We ran r2SCAN meta-GGA on a tin–fluorine defect pair (Sn_In–F_i) in c-indium sesquioxide (charge 0, on the In site with 6 O at 2.18 Å, atom: F with 4 In at 2.20 to 2.52 Å and 6 O at 2.44 to 2.61 Å, part of the defect) and found that its ground-state Bader charge of F is -0.81 e. When LuZn3 (Pnma) (r2SCAN structure, axes b < a < c) is calculated with LAK, the Sharvin conductance per unit area through the (001) plane is 0.327 ×10¹⁵ S/m², the Sharvin conductance per unit area through the (100) plane is 0.472 ×10¹⁵ S/m², the Sharvin conductance per unit area through the (010) plane is 0.527 ×10¹⁵ S/m², the Sharvin conductance per unit area through the (110) plane is 0.521 ×10¹⁵ S/m², the Sharvin conductance per unit area through the (101) plane is 0.466 ×10¹⁵ S/m² and the Sharvin conductance per unit area through the (011) plane is 0.509 ×10¹⁵ S/m². When the aqueous equilibrium [AgI2]⁻ + I⁻ ⇌ [AgI3]²⁻ is calculated with DLPNO-CCSD(T)/CBS//B3LYP-D4 plus ωB97M-V/SMD solvation with no outer waters (remark: the same calculation in ωB97M-V/SMD missed its lab check; the method's mean absolute error on like measurements is 9.5 log units), the log10 of the stability constant at 25 °C is 0.0. We ran r2SCAN meta-GGA on polar o-ZrO2 with 3.12% of the cations replaced by Ca and 1.56% of the O sites left vacant as compensation ((111) film with ε_xx = ε_yy = +2% in the film plane, one Zr31CaO63 SQS supercell, homogeneous reversal via space group Pbcm, O atoms traversing the cation planes) (remark: the same calculation in r2SCAN+rVV10 missed its lab check; real films switch at far lower fields) and found that its intrinsic coercive field from the maximum slope of the switching path, forward is 15.9 MV/cm and its intrinsic coercive field from max. dE/dP along the path, backward switching is 15.3 MV/cm. We ran harmonic transition-state theory on r²SCAN+rVV10//rev-vdW-DF2 on the reaction HN(CH3)2* → N(CH3)2* + H* on Al-terminated Al3Ti(110) (remark: the same calculation in rev-vdW-DF2 missed its lab check on barriers) and found that its log10 of the forward rate constant in s⁻¹ at 200 °C is 2.0, its log10 of the forward rate constant in s⁻¹ at 300 °C is 4.0, its log10 of the forward rate constant in s⁻¹ at 400 °C is 5.4, its log₁₀(k_−1/s⁻¹), reverse step, per site with θ = 1 for each reacting adsorbate, T = 300 °C is 2.3 and its log10 of the reactive sticking coefficient at 300 °C is -2.7. When the [1-10] step on the (110) surface of cubic ruthenium monoaluminide (Pm-3m) (unreconstructed monolayer-high step on vicinal (3 3 -1) with 8.9 Å wide terraces, second most favorable edge termination in PBEsol at the midpoint of the chemical potential range, 7-fold Ru as its least coordinated atom, Al-deficient by 0.5 atoms per step repeat compared with bulk plus terraces) is calculated with LDA on rescaled PBEsol geometries (remark: the same calculation in r2SCAN+rVV10 missed its lab check), the step energy per repeat unit at the midpoint of the pure-element chemical potential limits is 1663 meV, the step formation energy β per unit length (chemical potentials halfway between the elemental limits) is 397.1 meV/Å, the ruthenium-rich step-edge formation energy per repeat (μ_Ru at its pure-element value) is 1349 meV and the aluminum-rich step-edge formation energy per repeat (μ_Al at its pure-element value) is 1977 meV. When the reaction Rh(acac)(cod)* → Rh(acac)* + cod* on Rh(111) precovered with 10.2 Si per nm² (1.57 nm² cell, acac: acetylacetonate, cod: 1,5-cyclooctadiene) is calculated with RPBE//rev-vdW-DF2 (remark: the barrier may be far too high, as the path may not begin at the reactant's lowest pose; the surface itself rearranges; the clean surface's value is doubtful; only an estimate, as no saddle converged; it binds differently on the clean surface), the transition-state destabilisation relative to the clean surface, both energies referenced to the gas (positive = less stable) is -2.12 eV. When aqueous Si–O scission in a Si(OH)3-OSiH3 cluster used to model SiO2 (H2O as the attacking species, F⁻ as the assisting anion) (explicit solvation by 3 further H2O, 1 mol dm⁻³ etchant, by an associative mechanism) is calculated with ωB97M-V/SMD//B3LYP-D4 (remark: this method missed its lab check), the electronic energy change on forming the reactant complex from the isolated reactants is -67.4 kJ/mol, the electronic energy of the first saddle point (Si–O bond making with H transfer) relative to the separated-reactant asymptote is -10.3 kJ/mol, the electronic energy change on forming the intermediate adduct from the isolated reactants is -18.2 kJ/mol, the electronic energy of TS2 (Si-O bond cleavage and H transfer) relative to the separated reactants is -4.8 kJ/mol and the ΔE_el(separated reactants → product complex) is -52.8 kJ/mol. When molybdenum at an interstitial site (Mo_i) in monoclinic hafnium dioxide (net spin moment: 1 μB for charge +5, 2 μB for charge +4) is calculated with HISS (remark: the spin is unsure; an unsure charge correction; the host also self-traps holes; such values missed their lab check), the E_em for hole capture at q = +4 (vertical, if radiative) is 0.57 eV and the vertical optical transition energy for hole ionization at q = +5 is 2.64 eV. When a Zn atom (neighbours O at 1.99, 1.99 and 2.03 Å; H at 1.76 Å; nearest metal Ga at 2.89 Å; 1.76 Å from the defect) at an O vacancy holding one H (charge +1; as H on metal; the missing O was bonded to 3 In and 1 Zn; nearest metals In at 1.8 Å, In at 2.5 Å, In at 2.8 Å, In at 2.9 Å and Zn at 3.0 Å) in amorphous InGaZnO4 of low density (5.53 g/cm³) is calculated with r2SCAN meta-GGA (remark: not checked against measurements; a learned potential made the glass; without the cell's charged background, about 0.2 eV higher per unit of positive charge; with the core hole its sign may differ), the initial-state ΔBE(Zn 1s) vs. the Zn mean in the defect-free film is 0.78 eV and the defect-induced initial-state shift in the Zn 1s binding energy of the same atom is 0.24 eV. We ran rev-vdW-DF2 on the reaction CH2C(O)CHC(CH)O* → CH2C(O)CHC(C)O* + H* on Ru(10-11) (remark: this method missed its lab check) and found that its transition-state energy relative to the adsorbed reactant is 0.46 eV. We ran B2GP-PLYP-D3(BJ)//ωB97X-D3(BJ) on gaseous OsH2 (name: osmium dihydride) (remark: not checked against measurements) and found that its vertical ionisation energy (VIE) is 8.38 eV, its IP_ad is 8.33 eV, its adiabatic electron affinity EA_ad is 1.34 eV and its negative-ion vertical detachment energy is 2.11 eV. When Mo(CO)6 adsorbed on a full inhibitor layer of butanoic acid (bound by nPrCOOH → C4H7O* + O* + ½ H2; 3.9 per nm²), less one molecule per cell, on bare Mo(110) slab (10 Pa gas pressure, 1.54 nm² cell) is calculated with transition-state theory on r²SCAN+rVV10 (remark: not checked against measurements; it binds more strongly between the inhibitors; rates may be too high at low temperature; with estimated vibrations), the base-10 logarithm of the equilibrium fractional coverage of the intact adsorbate at 250 °C, without reactions is -6.5. When decohesion between adjacent (110) planes in tetragonal tantalum trialuminide (I4/mmm) (D022 structure, cut between atomic planes 1.36 Å apart, with Al outermost on one side and Ta and Al on the other) is calculated with r2SCAN meta-GGA, the normal traction T_n at rigid opening δ = 1.4 Å is 16.1 GPa, the normal traction T_n at rigid opening δ = 1.9 Å is 7.47 GPa, the normal traction T_n at rigid opening δ = 2.6 Å is 2.90 GPa and the normal traction T_n at rigid opening δ = 3.6 Å is 0.92 GPa. We ran LAK on r²SCAN geometries on an In atom (bonded to 5 O; to 6 O without the defect; 2.52 Å from the defect) at an O vacancy (charge 0; the missing O was bonded to 2 In, 1 Ga and 1 Zn; nearest metals In at 1.4 Å, Ga at 1.7 Å, Zn at 2.5 Å, In at 2.5 Å and In at 3.7 Å) in amorphous oxide with a metal composition of In:Ga:Zn = 3:1:1 (remark: such values missed their lab check, which had only other elements; a learned potential made the glass) and found that its ¹¹⁵In quadrupole coupling C_Q (eQV_zz/h) is -99 MHz. We ran PBEsol on HSE06 geometries on the model's 100 Si atoms bonded to four Si in the Si in a stack of pseudomorphic Ge on Si(001) (remark: atoms' shifts narrowly missed their lab check; one small model of the interface; the frozen core made Si's shifts 12% too large in test molecules) and found that its avg. initial-state Si 2p CLS vs. mean BE of interior Si is 0.00 eV, its minimum initial-state Si 2p core-level shift relative to the mean line inside the Si is -0.01 eV and its highest initial-state silicon 2p binding energy minus the corresponding mean inside the Si is 0.00 eV. We ran r²SCAN+rVV10 on Zn/Si co-substituted AlN in the layered hexagonal phase, kept flat, with cation-site fractions of 16.7% and 16.7%, respectively (fully relaxed, single Al32Zn8Si8N48 SQS) and found that its effective coordination number of Al is 4.4, its average bond distance of Al to its bonded neighbors is 1.937 Å, its effective coordination number of Zn is 4.5, its average bond distance of Zn to its bonded neighbors is 2.049 Å, its effective coordination number of Si is 4.2 and its average bond distance of Si to its bonded neighbors is 1.817 Å. We ran DFT (PBEsol) on gamma-MoC (P-6m2) (r2SCAN structure) and found that its Sharvin conductance per unit area through the (0001) plane is 0.362 ×10¹⁵ S/m², its Sharvin conductance per unit area through the (10-10) plane is 0.455 ×10¹⁵ S/m², its Sharvin conductance per unit area through the (11-20) plane is 0.458 ×10¹⁵ S/m² and its Sharvin conductance per unit area through the (10-11) plane is 0.466 ×10¹⁵ S/m². We ran optB86b-vdW on a 5-layer stack of BN in Ab Bc Ca Ac Cb stacking (sites lettered from the bottom, anions in capitals) (remark: not checked against measurements) and found that its a (fixed at the monolayer value) is 2.510 Å, its interlayer binding energy per unit area per interface is 25.48 meV/Å^2, its electrostatic potential jump from the vacuum below to the vacuum above is 432.7 mV and its out-of-plane polarization P_2D (positive upward) is 3.831 pC/m. When polar orthorhombic (Pca21) ZrO2 with Sc on 6.25% of the cation sites and compensating vacancies on 1.56% of the O sites ((001) film at -1% biaxial strain, one quasi-random Zr30Sc2O63 cell, single domain, axis 1 the long one and 3 along the polarization as counted from fluorite) is calculated with r²SCAN+rVV10 (remark: not checked against measurements), the elastic constant C44 is 82 GPa, the elastic constant C55 is 87 GPa and the elastic constant C66 is 124 GPa. We ran ωB97M-V//ωB97X-D3(BJ) on the gas-phase dissociative ionization e⁻ + GeH3Ph → GeH2Ph + H⁺ + 2 e⁻ (remark: not checked against measurements) and found that its thermochemical threshold at 0 K is 16.94 eV. When gas-phase dissociative attachment (e + SiH(OH)3 → OH⁻ + SiH(OH)2) is calculated with ωB97M-V//ωB97X-D3(BJ) (remark: not checked against measurements), the thermochemical threshold at 0 K is 4.11 eV. When As on Si's site next to a vacancy of O in α-quartz SiO2 (P3221) (charge 0, spin 1/2, about C1 symmetry, nucleus: O with 2 Si at 1.62 to 1.63 Å, 1.63 Å from the atom with the most spin) is calculated with r²SCAN on HSE06 geometries (remark: in a test radical the isotropic part was over 25% off the all-electron value), the isotropic hyperfine interaction with the oxygen-17 nucleus is -73.3 MHz and the ¹⁷O dipolar hyperfine coupling T (A∥ = a_iso + 2T) is -5.74 MHz. When polar orthorhombic (Pca21) Hf0.5Zr0.5O2 with Sr on 3.12% of the cation sites and compensating vacancies on 1.56% of the O sites ((001) film at -2% biaxial strain, one quasi-random Zr16Hf15SrO63 cell) is calculated with HSE06 on r²SCAN+rVV10 geometries (remark: not checked against measurements), the calculated band gap E_g (counting any defect levels) is 5.29 eV. When the loss of F⁻ from NbF5(AsH3) on gas-phase electron attachment to leave neutral NbF4(AsH3) is calculated with ωB97M-V//ωB97X-D3(BJ) (remark: not checked against measurements), the thermochemical threshold at 0 K is 1.91 eV. When the gas-phase dissociative ionization e⁻ + GaO2 → GaO + O⁺ + 2 e⁻ is calculated with CCSD(T)//ωB97X-D3(BJ) (remark: not checked against measurements), the thermochemical threshold at 0 K is 16.57 eV. We ran rev-vdW-DF2 on Ir_2 cluster on monolayer MoS2 (adsorption only, no surface reaction) (remark: the same calculation in r2SCAN+rVV10 missed its lab check; rests on an intact structure that is metastable against reacting with the surface) and found that its energy of the heaped or upright form less the flat-lying form is 0.85 eV. When adsorbed Co cluster of size n = 3 on Pt(111) (lowest-energy structure found, unreacted with the surface) is calculated with r²SCAN+rVV10 (remark: this method missed its lab check; includes a change of the slab's own moment; the program warned about an electronic state; the reference is hcp Co, though this method puts fcc lower), the formation energy per metal atom (reference: bulk metal) is 0.55 eV. We ran ωB97M-V/SMD//B3LYP-D4 on the aqueous Ge(OH)2F-OGe(OH)3 + F⁻ reaction (Ge–O cleavage, GeO2 cluster model) (explicit solvation by 3 further H2O, 1 mol dm⁻³ etchant, by an associative mechanism) (remark: this method missed its lab check) and found that its Gibbs free energy barrier at 25 °C (largest rise from the reactants or any preceding minimum) is 50.6 kJ/mol, its base-10 logarithm of the per-bond Eyring rate in s⁻¹ at 25 °C and an etchant concentration of 1 mol L⁻¹ is 3.9 and its base-10 logarithm of the second-order rate constant per bond in L/(mol·s) from the Eyring equation at 25 °C and infinite dilution is 9.1. When the ligand transfer F* + SiHCl(CH3)2 → Cl* + SiHF(CH3)2, which hands Cl to a top La atom (originally bonded to 9 F) on LaF3(0001) slab (surface area of 1.33 nm² per cell) is calculated with r²SCAN+rVV10 (remark: this method missed its lab check on barriers; includes a rearrangement after desorption), the effective barrier including desorption, defined as the largest rise from any state to a later state is 0.57 eV. When the aqueous cleavage of the Si-O bond of SiF2-O in the ring SiF2O(SiH2O)3 (a cluster model of SiO2) by water (helped by H3PO4) (explicit solvation by 3 further H2O, 1 mol dm⁻³ etchant, by an associative mechanism) is calculated with ωB97M-V/C-PCM//B3LYP-D4 (remark: this method missed its lab check), the Gibbs free energy barrier at 25 °C (largest rise from the reactants or any preceding minimum) is 57.0 kJ/mol and the base-10 logarithm of the per-bond Eyring rate in s⁻¹ at 25 °C and an etchant concentration of 1 mol L⁻¹ is 2.8. We ran RPBE on rescaled r²SCAN geometries on a freestanding 1.78-nm-thick (10-10)-oriented thin film of hexagonal tantalum(III) nitride (P-6m2) (14-atomic-layer slab, asymmetrically terminated, topmost layer Ta) (remark: not checked against measurements) and found that its formation energy per atom relative to the parent bulk crystal at 0 K is 0.193 eV/atom and its excess energy per unit nominal surface area at 0 K is 2.51 J/m².